When orthorhombic MgAg3 in Pmmn is calculated with LAK, the density of states within about 0.2 eV of the Fermi energy is 0.251 states/eV per atom.

When tetragonal HfPtMn in I4mm is calculated with HISS, the net magnetic moment μ is 0.00 μ_B/atom.